DFT results

| Crystal | Symmetry | System | Theory | Remark | Result |
|---|---|---|---|---|---|
| Ga_Co defect 0.9 Å beneath the Co/Si-terminated (100) surface of CoSi | - | Ga shifts off the site during geometry optimization | RPBE on rescaled rev-vdW-DF2 geometries | the same calculation in rev-vdW-DF2 missed its lab check on pure metals | ΔE_seg (this site minus the equivalent site at 4.3 Å depth) -1.76 eV |
| hexagonal InN | P6_3mc, no. 186 | O_N at the (0001) I1 stacking fault, q = +1 | HSE06 on r2SCAN geometries | not checked against measurements | dopant segregation energy at the site closest to the fault plane, taken from the side of the polar fault with the lower dopant energy, negative values meaning segregation is favored 0.085 eV; minimum segregation energy over sites near the planar fault, for the side of the polar fault on which the defect has the lower energy, negative if bound to the fault -0.004 eV |